Formula; Symmetry; Case; Method; Remark; Result
beta-silicon nitride; P63/m; (B_Si–P_Si) defect complex, charge 0, C1 symmetry, local vibrational mode: the highest of 6, mostly of atoms other than the defect's P and B, in a phonon gap; HSE06 at r2SCAN's lattice; its lab check passed, but had no case like this; harmonic vibrational frequency 837 cm-1
zircon (ZrSiO4); -; Sn_Zr; r2SCAN with HSE06 band edges; -; "ZPL (h⁺ capture at q = -2) 4.99 eV; lattice relaxation energy for hole capture by the -2 charge state 1.07 eV; average phonon energy for hole capture in charge state -2 74 meV; lower bound on the HR factor for hole capture at charge -2 14.3; classical barrier height E_b for nonradiative h⁺ capture at q = -2 3.61 eV; photoluminescence linewidth at 300 K for recombination of a valence-band hole with the defect in charge state -2 0.70 eV"
the gas-phase dissociative ionization e⁻ + Au(PH3) → Au + PH3⁺ + 2 e⁻; -; -; CCSD(T)//ωB97X-D3(BJ); not checked against measurements; thermochemical threshold at 0 K 10.67 eV
polar orthorhombic (Pca21) Hf0.5Zr0.5O2 with Y on 6.25% of the cation sites and compensating vacancies on 1.56% of the O sites; -; (111) film at +1% biaxial strain, one quasi-random Hf15Zr15Y2O63 cell, uniform polarization reversal with oxygen crossing the cation planes, through Pbcm; r2SCAN+rVV10; not checked against measurements; "transition-state energy for polarization switching, relative to the initial polar state 154.1 meV per formula unit; ΔE(reversed − initial), same dopant site occupancy 0.6 meV per formula unit; P_sp (half the switching charge along c) 67.8 μC/cm2; projection of the spontaneous electric polarisation onto the film normal 39.0 μC/cm2"